formula & symmetry & system & functional & e²qQ/h for ⁶⁹Ga [MHz] & local spin population from Voronoi analysis [electrons] \\
\hline
wurtzite GaN & P63mc & As on N's site next to As on N's site, charge +1, spin 1/2, about Cs symmetry, nucleus: Ga with 3 N at 1.92 to 1.93 Å and 1 As at 2.28 Å, 2.28 Å from the atom with the most spin, mean of 2 alike & DD-PBE0 on HSE06 geometries & 13.2 & 0.002 \\